Calculated properties

crystal, space group, method, remark, Pugh's ratio B/G, compressional wave velocity [km s⁻¹], shear wave velocity [km s⁻¹], mean sound velocity vm [km s⁻¹], Debye temperature [K], minimum lattice contribution to the thermal conductivity [W m-1 K-1], measured
rhombohedral MgGa12Al6 intermetallic, R-3, r2SCAN, "metallic, and in good metals electrons carry most of the heat", 7.61, 3.85, 1.29, 1.46, 169, 0.54, -
orthorhombic Ta5WAs2 (tantalum tungsten arsenide), Immm, r2SCAN, "metallic, and in good metals electrons carry most of the heat", 2.49, 4.57, 2.34, 2.62, 299, 0.76, -
trigonal BaMn(PO4)2, P-3, r2SCAN+U, -, 1.28, 5.60, 3.47, 3.82, 488, 1.3, -
zinc-blende HgSe, F-43m, r2SCAN+rVV10, -, 4.25, 2.96, 1.25, 1.42, 137, 0.32, "Debye temperature 153 K (sphalerite, 0 K)"
trigonal SrRuSbO6, P312, r2SCAN, -, 2.20, 5.61, 2.99, 3.34, 410, 1.1, -
SrGa2O4, P21, r2SCAN, -, 1.88, 5.11, 2.85, 3.18, 388, 1.0, -
HfCoIrAl, F-43m, r2SCAN, "metallic, and in good metals electrons carry most of the heat", 2.11, 5.03, 2.71, 3.03, 367, 0.96, -
hexagonal MgNi2Cu3 intermetallic, P6/mmm, r2SCAN, "metallic, and in good metals electrons carry most of the heat", 2.10, 5.63, 3.04, 3.39, 429, 1.2, -